DFT results

At the HSE06@PBE level, a nanosheet of antimony trisulfide in #12 (2 layers) shows an electron affinity of 4.6 eV.
According to LDA, a (110)-oriented surface of tetragonal chromium monoboride in #141 (6.1 Å film) (remark: doubtful: it includes the strain energy of another functional's geometry) has a surface formation energy of 3.5 J/m².
According to revPBE+D3(BJ), a (110)-oriented surface of Ag2 Cd1 Li1 in #225 (4.7 Å film) has a WF of 3.6 eV.
At the PW91 level, a (11-20)-oriented surface of Hf1 Mo1 N2 in #187 (5.4 Å film) shows a density of electronic states g(E) within roughly 0.2 eV on either side of the Fermi level of 0.242 states/eV per atom.